monoclinic Ni2PdCoFe4 in Pm, no. 6 / vdW-DF2 / mean density of states in a window of roughly ±0.4 eV centred on EF 0.931 states/eV per atom / DOS spin polarization near EF -47.27 % / largest single-site spin moment (m_max) 2.658 μ_B
AgAuSc, (100)-oriented slab, ~9 Å thick / HISS+SOC / workfunction 3.93 eV
tetragonal Cs5HF4 in I4/m, no. 87, (110) slab, 6.7-Å-thick slab / HSE06 / computed smallest direct gap 3.824 eV
tetragonal BiIn in P4/nmm, no. 129, Zr_{In} center, 1 of 16 replaced / PET-OMat-S (machine-learned potential) / substitution energy E_sub 0.17 eV
VNi3 in Pmmn / PBEsol / B0 242 GPa
Sn2O3 in C2/m, sheet, 1 layer / LDA / cleavage energy Ecl 0.56 J m⁻²
tetragonal SnS2 in I41/amd, no. 141, Lu_{Sn} center, 1 of 8 replaced / PET-OMat-S (machine-learned potential) / substitution energy E_sub -2.98 eV
trigonal Zn2HgSSe2 in P3m1, no. 156 / r2SCAN / unit-cell parameter a 4.036 Å / c lattice constant 10.07 Å